Fe5Ga [#12] by MACE-MPA-0 (machine-learned potential) -> E_f -0.07 eV atom⁻¹
MoAs2 [C2/m] by HSE06 (remark: doubtful: it includes the strain energy of another functional's geometry) -> E_f -0.32 eV atom⁻¹
Au3Cu2 [I4/mmm] by HSE06 (remark: doubtful: it includes the strain energy of another functional's geometry) -> E_f -0.07 eV atom⁻¹
Sc5As4S [Immm] by PBEsol -> E_f -1.55 eV atom⁻¹
HfTi2Sb [#63] by PET-MAD-S 1.6 (machine-learned potential) -> E_f -0.45 eV atom⁻¹
HfRhPtIn [#119] by r2SCAN+SOC (remark: doubtful: it includes the strain energy of another functional's geometry) -> E_f -0.87 eV atom⁻¹
Ca2Pd6Sb3 [#189] by PBEsol -> E_f -0.62 eV atom⁻¹
PbSe [P63/mmc] by OFR2 (remark: doubtful: it includes the strain energy of another functional's geometry) -> E_f -0.58 eV atom⁻¹ [experiment: PbSe (Fm-3m): formation enthalpy = -102.9 kJ/mol (298 K)]
Ir3CuZn4 [#139] by r2SCAN -> E_f -0.20 eV atom⁻¹
Ni4Fe4CoPd5 [Pm] by HSE06 (remark: doubtful: it includes the strain energy of another functional's geometry) -> E_f -0.13 eV atom⁻¹
MgAuCu2 [#139] by OFR2 (remark: doubtful: it includes the strain energy of another functional's geometry) -> E_f -0.20 eV atom⁻¹
MoWFe4Pt6 [#139] by r2SCAN -> E_f -0.31 eV atom⁻¹
Ca4Ag16BiSb3 [P-43m] by PBEsol -> E_f -0.25 eV atom⁻¹
RuAsSe [#4] by LDA (remark: doubtful: it includes the strain energy of another functional's geometry) -> E_f -0.47 eV atom⁻¹
Mg3SnSSe3 [#8] by WC -> E_f -1.14 eV atom⁻¹
Pt8Te3Se5 [Cm] by vdW-DF-cx (remark: doubtful: it includes the strain energy of another functional's geometry) -> E_f -0.15 eV atom⁻¹
Ga5ScN6 [C2/m] by PET-MAD-S 1.6 (machine-learned potential) -> E_f -0.55 eV atom⁻¹
Na3Cu3P2Se8 [#1] by PBEsol+D3 (remark: doubtful: it includes the strain energy of another functional's geometry) -> E_f -0.36 eV atom⁻¹
K4Pt2TeSe3 [#8] by MS2 (remark: doubtful: it includes the strain energy of another functional's geometry) -> E_f -0.89 eV atom⁻¹
In3GaAl2P3Sb2As [#146] by PET-OMat-S (machine-learned potential) -> E_f -0.18 eV atom⁻¹
hexagonal chromium disilicide by PBEsol -> E_f -0.47 eV atom⁻¹ [experiment: formation enthalpy = -80 kJ/mol (298 K)]
YScAlN3 [#8] by r2SCAN+D3(BJ) (remark: doubtful: it includes the strain energy of another functional's geometry) -> E_f -1.72 eV atom⁻¹
Pd7AuAl8 [#8] by BEEF-vdW -> E_f -0.64 eV atom⁻¹
AuAsO4 [#15] by HSE06 -> E_f -0.74 eV atom⁻¹